isolated system of one neutral chromium atom and one neutral palladium atom, lowest state identified, spin-unrestricted SCF | scalar-relativistic MP2 (remark: less sure, as one determinant describes the pair poorly; unlike r2SCAN's) | number of excess majority-spin electrons at a distance of 1.5 Å 2
an isolated pair of neutral Ti and Sn atoms, lowest electronic state found, spin-unrestricted | scalar-relativistic MP2 (remark: unlike r2SCAN's) | number of excess majority-spin electrons at a distance of 0.5 Å 4 | number of excess majority-spin electrons at a distance of 1.4 Å 0.00 | number of excess majority-spin electrons at a distance of 1.5 Å 0.00 | number of excess majority-spin electrons at a distance of 2 Å 0.00 | number of excess majority-spin electrons at a distance of 2.4 Å 0.00
an isolated pair of neutral Zn and In atoms, lowest electronic state found, spin-unrestricted | scalar-relativistic r²SCAN | number of excess majority-spin electrons at a distance of 0.7 Å 1 | number of excess majority-spin electrons at a distance of 0.8 Å 1 | number of excess majority-spin electrons at a distance of 0.9 Å 1 | number of excess majority-spin electrons at a distance of 1 Å 3 | number of excess majority-spin electrons at a distance of 1.1 Å 3 | number of excess majority-spin electrons at a distance of 1.2 Å 3
an isolated pair of neutral Ne and K atoms, lowest electronic state found, spin-unrestricted | scalar-relativistic r²SCAN | number of excess majority-spin electrons at a distance of 1 Å 1 | number of excess majority-spin electrons at a distance of 1.1 Å 1 | number of excess majority-spin electrons at a distance of 1.2 Å 1 | number of excess majority-spin electrons at a distance of 1.3 Å 1 | number of excess majority-spin electrons at a distance of 1.4 Å 1 | number of excess majority-spin electrons at a distance of 1.5 Å 1
an isolated pair of neutral Na and Sr atoms, lowest electronic state found, spin-unrestricted | scalar-relativistic MP2 (remark: unlike r2SCAN's) | number of excess majority-spin electrons at a distance of 0.8 Å 1
an isolated pair of neutral Zn and Sn atoms, lowest electronic state found, spin-unrestricted | scalar-relativistic Hartree-Fock (remark: unlike r2SCAN's) | number of excess majority-spin electrons at a distance of 0.35 Å 2
an isolated pair of neutral Sc and Mn atoms, lowest electronic state found, spin-unrestricted | scalar-relativistic LDA (remark: unlike r2SCAN's) | number of excess majority-spin electrons at a distance of 1.3 Å 0.00 | number of excess majority-spin electrons at a distance of 1.4 Å 0.00
Re + Re system (two neutral atoms in free space), lowest state identified, spin-unrestricted SCF | scalar-relativistic MP2 (remark: unlike r2SCAN's) | number of excess majority-spin electrons at a distance of 1.3 Å 2 | number of excess majority-spin electrons at a distance of 1.5 Å 0.00
isolated system of one neutral boron atom and one neutral argon atom, lowest state identified, spin-unrestricted SCF | scalar-relativistic ωB97M-V (remark: unlike r2SCAN's) | number of excess majority-spin electrons at a distance of 0.7 Å 1
isolated system of one neutral magnesium atom and one neutral bismuth atom, lowest state identified, spin-unrestricted SCF | scalar-relativistic Hartree-Fock (remark: unlike r2SCAN's) | number of excess majority-spin electrons at a distance of 2.2 Å 3 | number of excess majority-spin electrons at a distance of 2.4 Å 3
isolated system of one neutral nickel atom and one neutral zirconium atom, lowest state identified, spin-unrestricted SCF | scalar-relativistic r²SCAN | number of excess majority-spin electrons at a distance of 1.4 Å 2 | number of excess majority-spin electrons at a distance of 1.5 Å 2 | number of excess majority-spin electrons at a distance of 1.6 Å 2 | number of excess majority-spin electrons at a distance of 1.8 Å 2 | number of excess majority-spin electrons at a distance of 2 Å 2
isolated system of one neutral tungsten atom and one neutral osmium atom, lowest state identified, spin-unrestricted SCF | scalar-relativistic LDA (remark: unlike r2SCAN's) | number of excess majority-spin electrons at a distance of 0.45 Å 0.00 | number of excess majority-spin electrons at a distance of 1.3 Å 0.00 | number of excess majority-spin electrons at a distance of 1.4 Å 0.00 | number of excess majority-spin electrons at a distance of 1.5 Å 0.00 | number of excess majority-spin electrons at a distance of 1.8 Å 0.00 | number of excess majority-spin electrons at a distance of 2 Å 0.00
isolated system of one neutral oxygen atom and one neutral potassium atom, lowest state identified, spin-unrestricted SCF | scalar-relativistic r²SCAN | number of excess majority-spin electrons at a distance of 1.4 Å 1 | number of excess majority-spin electrons at a distance of 1.5 Å 1 | number of excess majority-spin electrons at a distance of 1.6 Å 1 | number of excess majority-spin electrons at a distance of 1.8 Å 1
isolated system of one neutral argon atom and one neutral calcium atom, lowest state identified, spin-unrestricted SCF | scalar-relativistic r²SCAN (remark: spin-contaminated, so the true ground state's may differ) | number of excess majority-spin electrons at a distance of 0.2 Å 2 | number of excess majority-spin electrons at a distance of 0.5 Å 0.00 | number of excess majority-spin electrons at a distance of 0.7 Å 0.00 | number of excess majority-spin electrons at a distance of 1 Å 2
isolated system of one neutral bromine atom and one neutral platinum atom, lowest state identified, spin-unrestricted SCF | scalar-relativistic r²SCAN | number of excess majority-spin electrons at a distance of 0.35 Å 1 | number of excess majority-spin electrons at a distance of 0.4 Å 1 | number of excess majority-spin electrons at a distance of 0.45 Å 1 | number of excess majority-spin electrons at a distance of 0.5 Å 1 | number of excess majority-spin electrons at a distance of 0.6 Å 1 | number of excess majority-spin electrons at a distance of 0.7 Å 1
isolated system of one neutral aluminum atom and one neutral cadmium atom, lowest state identified, spin-unrestricted SCF | scalar-relativistic Hartree-Fock (remark: unlike r2SCAN's) | number of excess majority-spin electrons at a distance of 1.6 Å 3 | number of excess majority-spin electrons at a distance of 1.8 Å 3